Computed values

| crystal | symmetry | system | theory | minimum optical phonon frequency ω_min at the Γ point (imaginary modes negative) [cm⁻¹] |
|---|---|---|---|---|
| Sn3GeS2Se6 | P3m1, No. 156 | under biaxial strain of +1.6% in the (0001) plane, other dimensions fixed | rVV10 | 14.67 |